Calculated properties

a mean-field microkinetic model on r2SCAN+rVV10//rev-vdW-DF2 (worse than guessing on published processes) run on thermal ALD of NiSi on Ni/Si-terminated NiSi(111) from Ni(iPr-amd)2, then SiH3Cl, doses: 10 Pa for 2 s then 100 Pa for 10 s, with 5 s purges, iPr-amd: N,N'-diisopropylacetamidinate (remark: this model missed its lab check; growth from the precursor alone may be false; the precursor already loosens a ligand as it lands; the model has no sink for the precursor's carbon, so any that stays limits growth; some by-products' volatility is assumed; no growth of NiSi, with solid SiC favoured; that may be false, as this functional puts deposition too far uphill) finished: net Ni growth per cycle at 400 °C = 0.00 atoms/nm², net Si growth per cycle at 400 °C = 0.00 atoms/nm²
a mean-field microkinetic model on optB88-vdW//rev-vdW-DF2 (worse than guessing on published processes) run on thermal ALD of NiSi2 on Si-terminated NiSi2(111) from Ni(tmeda)Cl2, then SiH4, then H2, doses: 10 Pa for 2 s then 100 Pa for 10 s then 100 Pa for 10 s, with 5 s purges, tmeda: tetramethylethylenediamine (remark: this model missed its lab check; growth from the precursor alone may be false; the model has no sink for the precursor's carbon, so any that stays limits growth; some by-products' volatility is assumed; saturation is unsure, as dense layers rebuild the surface; self-limited growth, off the film's composition) finished: net Ni growth per cycle at 300 °C = 2.1 atoms/nm², net Si growth per cycle at 300 °C = 0.87 atoms/nm²